{"compound": "MgSnAt4", "system": "neutral At monovacancy (next to 1 Mg and 2 Sn) in a sheet, 36-atom host supercell", "method": "GGA-PBEsol", "ionization potential (IP) [eV]": 4.30}
{"compound": "CdSnZn2Te4", "space_group": "C2/m", "method": "HSE", "remark": "doubtful: it includes the strain energy of another functional's geometry", "ΔE_f [eV per atom]": -0.31}
{"compound": "MnPt2Cu6(100) surface", "space_group": "C2/m, no. 12", "system": "d_slab = 15.8 Å", "method": "r²SCAN", "remark": "not the ground state", "vacuum work function [eV]": 4.29}
{"compound": "BeZnS2", "space_group": "I-42d, no. 122", "system": "neutral Zn monovacancy, 32-atom host supercell", "method": "GGA-PBEsol", "remark": "doubtful: the moment doesn't fit the electron count, so bands are partly filled on this k-mesh", "total spin moment m_s of the cell [Bohr magnetons]": 1.183, "highest spin moment of any atom [Bohr magnetons]": 0.172}
{"compound": "Sr3Al2SnGe", "space_group": "Imm2", "system": "(100) surface, 6.5 Å film", "method": "v2-sregTM", "vacuum work function [eV]": 3.16}
{"compound": "Pt2Co3Cu3", "space_group": "C222, no. 21", "method": "r²SCAN", "ΔE_f [eV per atom]": -0.03}
{"compound": "CsLiTeBr4Cl2", "space_group": "C2", "method": "r²SCAN", "volume per atom [Å³/atom]": 36.9}
{"compound": "Ti5Hf2C2N5", "space_group": "P-1, no. 2", "system": "neutral N monovacancy (next to 6 Ti), 28-atom host supercell", "method": "HSE", "density of states within about 0.4 eV of the Fermi energy [states/eV per atom]": 0.270}
{"compound": "MgScZr2", "space_group": "Pmm2, no. 25", "method": "GGA-PBEsol", "volume per atom [Å³/atom]": 22.4}
{"compound": "Co2Ag2Cu(001) surface", "space_group": "C2/m, no. 12", "system": "d_slab = 11.0 Å", "method": "HSE", "remark": "doubtful: it includes the strain energy of another functional's geometry", "surface energy σ [J/m²]": 0.97}
{"compound": "CdHg2STe2", "space_group": "C2, no. 5", "system": "neutral Cd on the S site, 24-atom host supercell", "method": "r²SCAN", "mean outward relaxation of the nearest neighbours around the defect [Å]": 0.318, "max. displacement of host atoms [Å]": 0.742}
{"compound": "Fe5PtPd4", "space_group": "P4/mmm", "system": "Li substituting for Pd (site 1 of 2), 25% Li", "method": "r²SCAN", "density of states within about 0.4 eV of the Fermi energy [states/eV per atom]": 0.657, "spin polarisation in the vicinity of the Fermi level [%]": -59.26, "total spin moment m_s of the cell [Bohr magnetons]": 16.65, "highest spin moment of any atom [Bohr magnetons]": 3.255}